PET-MAD-S 1.6 (machine-learned potential) predicts that dhcp Pd(0001) surface (space group P63/mmc) (6.8 Å film) has a surface energy of 1.5 J/m2. As measured, Pd (fcc, Fm-3m) has a mean surface energy of 2.1 J/m².